beta-Ga2O3 (C2/m), +1% uniaxial strain along [010]; PBE; longest Ga–X distance (X = first-shell neighbor): 2.125 Å; mean transverse strain ε_trans: -0.271 %